Simulation summary

The Oᵢ–Hf_{Al} center in sapphire (Al₂O₃) (charge +1, atom: O with 1 O at 1.43 Å, 1 Al at 1.73 Å and 1 Hf at 2.25 Å, part of the defect) was studied in PBEsol ΔSCF on r2SCAN geometries (remark: such values missed their lab check), where its E_B(O 1s) − E_B(O 1s, perfect crystal) equals 1.92 eV.

the pre-reactive complex in the gas-phase reaction of AlCl₃ with CH₃C(O)OH forming Al(CH₃C(O)O)Cl₂ and HCl (in the singlet electronic state) was studied in ωB97M-V//ωB97X-D3(BJ) (remark: not checked against measurements), where its enthalpy change from the free reactants at 298 K equals -149.7 kJ mol⁻¹.

Zn on Al's site in GaAl3P4 in P-43m (an ordered alloy, with the pure elements as reservoirs) was studied in hybrid DFT (HSE06) (remark: not checked against measurements), where its midgap formation energy equals 1.14 eV, its most stable charge state with the Fermi level at midgap equals -1 e and its defect formation energy of the -1 charge state for E_F at the valence band edge equals 2.30 eV.

O diffusion along the coincidence interface of Cu(111) with Al-terminated wurtzite AlN(0001) (13:9 supercell match, relative rotation 13.9°, with the strain (-2.2% and -2.2%) applied to AlN) was studied in DFT (PBEsol) (remark: the same calculation in r2SCAN missed its lab check; an idealized interface), where its activation energy Q for diffusion parallel to [1̄01], incl. any defect formation equals 0.69 eV, its activation energy Q for diffusion parallel to [12̄1], incl. any defect formation equals 0.69 eV, its activation energy difference relative to bulk diffusion, along the easiest direction equals 0.11 eV and its activation energy in the easiest direction minus the bulk value, plus the segregation energy equals -2.39 eV.

Within r2SCAN+rVV10, the band of the C-C stretch of CH bonded to two C and Hf (the higher in wavenumber of 2 such; 2 modes per cell) at the reacting site before the step O-Hf(C5H5)(OH)2* + H2O → O-Hf(OH)3* + CpH (earlier: HfCp(NMe2)3 binds at O-H and loses NMe2 as HNMe2, then H2O replaces the grafted group's NMe2 with OH, releasing HNMe2 (twice)) on SiO₂(101) (α-cristobalite, 4.9 single silanols/nm²) (1.6 nm² surface cell) is found to have an average bond length for the stretching mode of 1.417 Å and a longitudinal Cartesian force constant between the bonded atoms of 28.8 eV/Å².

RuCl₂(CO)₃ adsorbed on Ru(0001) with an Si precoverage of 12.6 nm⁻² (supercell area of 1.59 nm²) was studied in RPBE//rev-vdW-DF2 (remark: the same calculation in rev-vdW-DF2 missed its lab check on clean surfaces; the surface itself rearranges; an adsorbed state may be short-lived; it may split as it lands; the layer has a lower arrangement that the search missed; the search may have missed a lower arrangement of the layer; the clean surface's cell may differ in width), where its weakening of adsorption relative to the clean surface (positive if weaker) equals 1.15 eV.

A C atom (bonded to 2 H, N and C) of intact adsorbed (3-dimethylaminopropyl)dimethylindium on bare Cu(111) (coverage 1.14 per nm²) was studied in r2SCAN+rVV10 (remark: partly dissociated, with a bond stretched by over 18%; at best metastable, as a reacted form is lower), where its bond distance R(C–H) equals 1.10 Å, its bond distance R(C–N) equals 1.49 Å, its d(C–C) equals 1.52 Å and its z coordinate relative to the highest non-hydrogen atom of the slab without adsorbate equals 3.1 Å.

Within TASK on r2SCAN geometries, C-doped GaAlAs₂ (P-4m2, 1.4×10²¹ cm⁻³, 12.5% of Al sites substituted) (ordered alloy phase, periodic dopants in the neutral charge state, undoped r2SCAN lattice vectors, spin-orbit effects omitted) (remark: not checked against measurements) is found to have a theoretical average majority-spin in-gap impurity band energy relative to the VBM of 1.37 eV, a theoretical lowest energy of the dopant-induced majority-spin band in the gap, referenced to the top of the valence band of 0.94 eV, a theoretical top of the spin-up (majority) in-gap impurity band, referenced to the valence band top of 1.51 eV, an occupancy of the majority-spin in-gap impurity band of 87 %, a C site-projected character of the majority-spin impurity band (IB) within the bandgap of 22 % and a fraction of the majority-spin in-gap impurity band localized on the nearest neighbors of C of 41 %.

Within PBEsol ΔSCF on r2SCAN+rVV10 geometries, a C atom (in C5H7O2, which has no bond to the surface; bonded to 3 H and C; one of 2 alike) of reacted acetylacetone (enol) (split into C5H7O2 (with no bond to the surface) and H (on N)) on AlN(101̄0) slab with each top Al terminated by a single NH₂ and each top N by a single H (at a coverage of 1.08/nm²) (remark: its lab check passed, but had no case like this; other products may be lower) is found to have an E_B(C 1s) (adsorbate-free surface E_vac = 0, calibrated to one experimental line) of 289.22 eV.

An O atom (bonded to 2 In and 1 Ga; 2.51 Å from the defect) at an O vacancy holding two H (charge 0; as two H on metals; the missing O was bonded to 4 In; nearest metals In at 2.1 Å, In at 2.2 Å, In at 2.5 Å, In at 2.5 Å and Ga at 3.6 Å) in amorphous InGaZnO_x (In/Ga/Zn molar ratio 3/1/2) was studied in LAK on r2SCAN geometries (remark: such values missed their lab check; a learned potential made the glass), where its oxygen-17 quadrupolar coupling C_Q equals 4.73 MHz.

Within HISS, the Hᵢ–Ca_{Ga} center in beta-Ga₂O₃ (Ga sublattice position coordinated by 6 O atoms, mean separation 2.00 Å, total spin magnetization 1 μB (charge state +1), 0 μB (charge state 0)) (remark: the host also self-traps holes; such values missed their lab check) is found to have an E_opt (vertical), hole photoionization to the valence band from charge +1 of 2.62 eV.

Within r2SCAN+rVV10, one Pb atom on free-standing monolayer 1H-WSe2 with O in place of one Se of the upper face (at the transition state for passing through) is found to have an out-of-plane position relative to the sheet center plane of -1.67 Å, a Bader charge on the Pb atom of 0.59 e, a m_Hirshfeld(Pb) of 0.12 μB, a total magnetic moment of 0.0 μB, a distance of closest approach between Pb and Se atoms of 2.48 Å and a distance of closest approach between Pb and W atoms of 2.67 Å.